First-principles data

formula; space group; theory; remark; result
Sr₃GeBr₂(131) surface; #12; r2SCAN; -; surface formation energy 0.39 J m-2
Bi₂HgO₄; #12; r2SCAN; -; "shear modulus 17 GPa; Young's modulus 43 GPa"
MoZn₃(110) surface; #221; r2SCAN; -; WF 4.33 eV
Sr₂CuAs₂O₈; #12; r²SCAN+U; the magnetic order is undecided; "site magnetic moment (max.) 0.69 μ_B; μ_0M 0.07 T; magnetic energy difference ΔE = E_other − E_FM (lowest-energy other order) 0.0 meV per magnetic atom"